{"formula": "BF3 adsorbed on single-layer MoS2 without a substrate", "case": "molecular adsorption, coverage 0.72 nm⁻²", "xc": "ωB97M-V//r2SCAN+rVV10", "remark": "not checked against measurements", "binding energy to the surface (negative if bound) [eV]": -0.26}
{"formula": "NH2 on the (0001) surface of θ-TaN with a full NH layer in the positions of the next N", "case": "molecular adsorption, coverage 1.12 nm⁻²", "xc": "RPBE", "remark": "not checked against measurements; an idealized termination; at best metastable, as a reacted form is lower in r2SCAN+rVV10; a bond of the surface opens", "binding energy to the surface (negative if bound) [eV]": -0.48}
{"formula": "adsorbed CH3 on Ru(0001) with preadsorbed I at 5.9 atoms/nm²", "case": "slab area 1.02 × 10⁻¹⁴ cm² per cell", "xc": "rev-vdW-DF2", "remark": "this method missed its lab check on clean surfaces", "ΔE_ads (negative for stable adsorption) [eV]": -2.07, "coverage-induced change in adsorption energy from the clean surface (positive if weaker) [eV]": 0.42}
{"formula": "AlH(CH3)Cl on the Al-terminated (110) surface of Al3Ti", "xc": "rev-vdW-DF2", "remark": "this method missed its lab check; some starts fell apart, so it may be short-lived", "ΔE_ads (negative for stable adsorption) [eV]": -1.79, "formation energy taking Al(s), CH4(g), HCl(g) and H2(g) as the reference states [eV]": -1.82}
{"formula": "NH2 on unpassivated NiSi(010) in Pnma notation (short axis = b)", "case": "molecular adsorption, coverage 0.89 nm⁻²", "xc": "RPBE", "remark": "not checked against measurements; the thin slab distorts; the surface is metastable, as it has a lower form", "binding energy to the surface (negative if bound) [eV]": -3.12}
{"formula": "2,2,6,6-tetramethyl-3,5-heptanedione (enol) adsorbed on bare Cu2O(111)", "case": "molecular adsorption, coverage 0.81 nm⁻²", "xc": "rev-vdW-DF2//r2SCAN+rVV10", "remark": "at best metastable, as a reacted form is lower in r2SCAN+rVV10", "binding energy to the surface (negative if bound) [eV]": -1.20}
{"formula": "(CH3)2NNH2 on the Hf/N-terminated (100) surface of HfN", "xc": "optB88-vdW//rev-vdW-DF2", "remark": "the same calculation in rev-vdW-DF2 missed its lab check; the program warned about an electronic state", "ΔE_ads (negative for stable adsorption) [eV]": -1.54, "energy of formation from CH4(g), NH3(g) and H2(g) [eV]": 1.84}
{"formula": "ZnEt2 adsorbed on amorphous InGaZnO4 with 6.9 OH per nm²", "case": "molecular adsorption, coverage 0.43 nm⁻²", "xc": "ωB97M-V//r2SCAN+rVV10", "remark": "not checked against measurements; one small patch, and a learned potential made the glass; the surface is metastable, as it has a lower form", "binding energy to the surface (negative if bound) [eV]": -1.26}
{"formula": "Zr(NMe2)4 adsorbed on 4H-SiC(0001), with one OH on each top Si atom", "case": "coverage 1.02 per nm², intact", "xc": "r2SCAN+rVV10", "remark": "not checked against measurements; an idealized termination; at best metastable, as a reacted form is lower in r2SCAN+rVV10", "binding energy to the surface (negative if bound) [eV]": -1.08}
{"formula": "atomic F adsorbed on fluorinated α-Al2O3(0001), with 15.3 bridging F per nm²", "case": "coverage 0.73 per nm²", "xc": "RPBE-D3//r2SCAN+rVV10", "remark": "not checked against measurements; the gap nearly closes, so it's sensitive to the cell and method; a bond of the surface opens", "binding energy to the surface (negative if bound) [eV]": -1.38, "adsorption energy referenced to half a gas-phase F2 molecule [eV]": -0.40}
{"formula": "HI adsorbate on PtSi(011) with Si termination, indexed with axes b < a < c", "xc": "r2SCAN+rVV10//rev-vdW-DF2", "remark": "the same calculation in rev-vdW-DF2 missed its lab check; some starts fell apart, so it may be short-lived", "ΔE_ads (negative for stable adsorption) [eV]": -0.31}
{"formula": "adsorbed HfCl4 on Si(110):H with every surface Si site bearing one H", "case": "molecular adsorption, coverage 0.80 nm⁻²", "xc": "RPA+rSE@PBEsol//r2SCAN+rVV10", "remark": "not checked against measurements", "binding energy to the surface (negative if bound) [eV]": -0.38}
{"formula": "CdMe2 adsorbed on bare Cu(111)", "case": "molecular adsorption, coverage 1.14 nm⁻²", "xc": "rev-vdW-DF2", "remark": "the same calculation in r2SCAN+rVV10 missed its lab check; at best metastable, as a reacted form is lower in r2SCAN+rVV10", "binding energy to the surface (negative if bound) [eV]": -0.58}
{"formula": "XeF2 adsorbed on the clean m-HfO2(-111) surface", "case": "molecular adsorption, coverage 0.76 nm⁻²", "xc": "r2SCAN+rVV10", "remark": "not checked against measurements; at best metastable, as a reacted form is lower in r2SCAN+rVV10", "binding energy to the surface (negative if bound) [eV]": -0.98}
{"formula": "SiH4 on the clean rutile TiO2(110) surface", "case": "molecular adsorption, coverage 0.87 nm⁻²", "xc": "RPBE-D3//r2SCAN+rVV10", "remark": "not checked against measurements; depends on the slab's thickness; at best metastable, as a reacted form is lower in r2SCAN+rVV10", "binding energy to the surface (negative if bound) [eV]": -0.44}
{"formula": "SiH3CH3 on the Si-terminated (111) surface of NiSi2", "xc": "r2SCAN+rVV10//rev-vdW-DF2", "remark": "the same calculation in rev-vdW-DF2 missed its lab check", "ΔE_ads (negative for stable adsorption) [eV]": -0.28, "energy of formation from CH4(g), SiH4(g) and H2(g) [eV]": -0.02}
{"formula": "H2S on Cl-functionalized α-cristobalite SiO2(101) (4.9 Cl per nm²)", "case": "molecular adsorption, coverage 0.61 nm⁻²", "xc": "r2SCAN+rVV10", "remark": "not checked against measurements", "binding energy to the surface (negative if bound) [eV]": -0.22}
{"formula": "HCl on the Si-terminated (10-12) surface of TaSi2", "xc": "RPBE//rev-vdW-DF2", "remark": "the same calculation in rev-vdW-DF2 missed its lab check", "ΔE_ads (negative for stable adsorption) [eV]": 0.01}
{"formula": "Rh(C2H4)2(acac) adsorbed on Rh(111) precovered with 15.9 Si per nm²", "case": "1.57 nm² cell, acac: acetylacetonate", "xc": "rev-vdW-DF2", "remark": "this method missed its lab check on clean surfaces", "ΔE_ads (negative for stable adsorption) [eV]": -1.00}
{"formula": "2,2,6,6-tetramethyl-3,5-heptanedione (enol) adsorbed on TiN(111), with a full layer of O in the places of the next N, and H on one O in three", "case": "molecular adsorption, coverage 0.62 nm⁻²", "xc": "r2SCAN+rVV10", "remark": "not checked against measurements; an idealized termination", "binding energy to the surface (negative if bound) [eV]": -1.28}
{"formula": "(benzene)(1,3-cyclohexadiene)ruthenium adsorbed on Co(0001), with a full layer of H in fcc hollows", "case": "coverage 1.19 per nm², intact", "xc": "r2SCAN+rVV10", "remark": "not checked against measurements", "binding energy to the surface (negative if bound) [eV]": -0.68}
{"formula": "Cl atom adsorbed on the Si-terminated (112) surface of tetragonal MoSi2", "xc": "r2SCAN+rVV10//rev-vdW-DF2", "remark": "the same calculation in rev-vdW-DF2 missed its lab check", "ΔE_ads (negative for stable adsorption) [eV]": -3.88, "formation energy relative to HCl(g) and H2(g) [eV]": -1.61}
{"formula": "SiMe3(NHSiMe3) adsorbed on W(110), with half a layer of O in threefold hollows (2×1)", "case": "molecular adsorption, coverage 0.88 nm⁻²", "xc": "rev-vdW-DF2", "remark": "not checked against measurements", "binding energy to the surface (negative if bound) [eV]": -0.71}
{"formula": "MeOH adsorbed on Ir(111), with a quarter layer of O in fcc hollows (2×2)", "case": "molecular adsorption, coverage 0.98 nm⁻²", "xc": "RPBE", "remark": "not checked against measurements", "binding energy to the surface (negative if bound) [eV]": -0.21}